Computed values

Task: estimate the SevenNet-0 (machine-learned potential) result for Bi1 Ca1 Eu1 (space group I4/mmm).
Answer: elastic modulus C44 8.60 GPa, Hill-averaged Poisson ratio 0.336, aggregate compressional wave velocity VP 2.415 km s⁻¹, aggregate shear-wave velocity VS 1.201 km s⁻¹ and θD from the mean sound velocity 122.4 K

Q: What does DFT (PBE) give for Cd1 Hg1 S1 Se1 (space group P3m1)?
A: The elastic modulus C44 is 12.58 GPa, the Hill-averaged Poisson ratio is 0.359, the aggregate compressional wave velocity VP is 3.286 km s⁻¹, the aggregate shear-wave velocity VS is 1.543 km s⁻¹ and the θD from the mean sound velocity is 169.6 K.